DFT results

crystal & symmetry & system & method & remark & result \\
\hline
IrNi3Si2 & Pmc21 & neutral Si vacancy (next to 1 Ir and 8 Ni), 24-atom cell & r²SCAN+SOC & - & DOS near E$_F$ (about ±0.4 eV) 0.628 states/eV per atom \\
Ba2 Bi1 K1 O5 (0 1 0) surface & Immm & film thickness 12.9 Å & r²SCAN & - & calculated smallest valence-to-conduction band gap at the same k-point 1.445 eV \\
PtAg2Cu3 & Cm & - & r²SCAN & - & cell length a 4.726 angstrom; unit-cell edge length b 2.728 angstrom; cell parameter along the c axis 13.30 angstrom \\
Hf1 N5 Y4 (1 1 0) surface & I4/m & film thickness 16.0 Å & r²SCAN & - & DOS near E$_F$ (about ±0.2 eV) 0.235 states/eV per atom \\
Au1 In3 Ni2 Y3 & P31m & substitutional La on the Y site ($\mathrm{La_{Y}}$), 1/9 substitution & r²SCAN+SOC & - & DOS near E$_F$ (about ±0.4 eV) 0.589 states/eV per atom \\
cubic Laves phase NbCo$_2$ & - & substitutional Be on the Co site ($\mathrm{Be_{Co}}$), 1/16 substitution & HSE & doubtful: it includes the strain energy of another functional's geometry & substitution energy -1.60 eV \\
Ga5 In1 Sb6 & R3 & neutral Ga self-interstitial ($\mathrm{Ga_{i}}$), pure-element reservoirs, 24-atom supercell & PET-OMat-S (machine-learned potential) & - & E$_f$ 0.92 eV \\
TeO3 & R-3c & P substituting for O, 1 in 24 & TASK & - & M$_{tot}$ per cell 0.996 Bohr magnetons; maximum atom-resolved spin moment 0.131 Bohr magnetons \\
Mg1 Pt2 Si2 (0 1 0) surface & C2/m & film thickness 10.3 Å & HSE & - & electron work function 4.28 eV \\
Ca2 O4 Zr1 (0 1 0) surface & Pbam & film thickness 19.6 Å & HSEsol & - & ionization potential 5.83 eV \\
Ba4 Br1 Sb1 Te2 & I4/mmm & - & GW (G0W0 from r²SCAN) & - & calculated VBM–CBM gap 1.55 eV \\
Bi3PS3 & P21/m & (010) surface, 4.1 Å film & GGA-PBEsol & - & CBM depth below vacuum 4.21 eV \\